First-principles data

According to DFT-r2SCAN, the (1 1 0) facet of tetragonal In4 Pd5 Zr1 (#123) (9.4 Å thick film) has a mean distance to the closest neighbouring atom of 2.760 Å, a film thickness t from the outermost nuclear positions of 7.447 Å and a separation of the closest pair of atoms of 2.684 Å.

According to DFT-r2SCAN, the (100) surface of Sr2MgZnBi4 (I-4m2) (11.4 Å film) has a mean distance to the closest neighbouring atom of 3.061 Å, a film thickness t from the outermost nuclear positions of 9.784 Å and a separation of the closest pair of atoms of 2.718 Å.

At the DFT-PBEsol level, the (1 0 0) facet of tetragonal Bi1 Cs1 Mg1 (#129) (12.5 Å thick film) shows a mean distance to the closest neighbouring atom of 3.209 Å, a film thickness t from the outermost nuclear positions of 10.55 Å and a separation of the closest pair of atoms of 2.846 Å.

At the HSE06+D3 level, a sheet of HfSnS4 (Pmc21) (1 layer) shows a mean distance to the closest neighbouring atom of 2.536 Å, a thickness between the outermost atoms of 2.900 Å, a lattice parameter a of 3.623 Å and a lattice constant b of 6.353 Å.

According to DFT-r2SCAN, the (100) surface of Sc2Zn (I4/mmm) (6.5 Å film) has a mean distance to the closest neighbouring atom of 2.849 Å, a film thickness t from the outermost nuclear positions of 4.879 Å and a separation of the closest pair of atoms of 2.796 Å.

At the DFT-r2SCAN level, the (10$\bar{1}$0) facet of hexagonal Ga3 In2 Ni1 Y3 (#189) (12.3 Å thick film) shows a mean distance to the closest neighbouring atom of 2.729 Å, a film thickness t from the outermost nuclear positions of 10.91 Å and a separation of the closest pair of atoms of 2.601 Å.

At the DFT-r2SCAN level, the (100) surface of MgPt5Al2 (I4/mmm) (6.0 Å film) shows a mean distance to the closest neighbouring atom of 2.570 Å, a film thickness t from the outermost nuclear positions of 4.366 Å and a separation of the closest pair of atoms of 2.464 Å.

At the DFT-r2SCAN level, the (1 0 0) facet of tetragonal Co2 Pt1 Rh1 (#119) (3.7 Å thick film) shows a mean distance to the closest neighbouring atom of 2.468 Å, a film thickness t from the outermost nuclear positions of 1.939 Å and a separation of the closest pair of atoms of 2.425 Å.

At the DFT-r2SCAN level, the (1 1 0) facet of tetragonal Cu1 Ga4 Y5 (#123) (7.4 Å thick film) shows a mean distance to the closest neighbouring atom of 3.017 Å, a film thickness t from the outermost nuclear positions of 5.342 Å and a separation of the closest pair of atoms of 2.789 Å.

According to DFT-r2SCAN, the (110) surface of Ti2MoPd (Fm-3m) (6.6 Å film) has a mean distance to the closest neighbouring atom of 2.654 Å, a film thickness t from the outermost nuclear positions of 4.319 Å and a separation of the closest pair of atoms of 2.643 Å.

According to DFT-PBEsol, the (100) surface of CaMnNiP2 (I-4m2) (3.8 Å film) has a mean distance to the closest neighbouring atom of 2.332 Å, a film thickness t from the outermost nuclear positions of 2.541 Å and a separation of the closest pair of atoms of 2.160 Å.

At the DFT-PBEsol level, the (1 1 0) facet of fcc Co (11.0 Å thick film) shows a mean distance to the closest neighbouring atom of 2.380 Å, a film thickness t from the outermost nuclear positions of 9.567 Å and a separation of the closest pair of atoms of 2.334 Å.

At the DFT-HSE06 level, the (100) surface of Rb2CuAuCl6 (I4/mmm) (10.5 Å film) shows a mean distance to the closest neighbouring atom of 2.502 Å, a film thickness t from the outermost nuclear positions of 10.63 Å and a separation of the closest pair of atoms of 2.131 Å.

According to DFT-r2SCAN, the (010) surface of Ni5Si (Pmmn) (10.9 Å film) has a mean distance to the closest neighbouring atom of 2.383 Å, a film thickness t from the outermost nuclear positions of 9.610 Å and a separation of the closest pair of atoms of 2.331 Å.

At the DFT-r2SCAN level, the (10$\bar{1}$0) facet of hexagonal B3 Os2 (#194) (5.1 Å thick film) shows a mean distance to the closest neighbouring atom of 1.995 Å, a film thickness t from the outermost nuclear positions of 3.229 Å and a separation of the closest pair of atoms of 1.774 Å.

According to DFT-PBEsol, a (100) thin film of Mg2 Sc1 Sn3 (~9 Å thick ({110} of the parent tetragonal lattice), outermost Mg replaced by In) has a mean distance to the closest neighbouring atom of 3.080 Å, a thickness between the outermost atoms of 7.854 Å and a d$_{NN}$ between a substituted site and the rest of the film of 3.205 Å.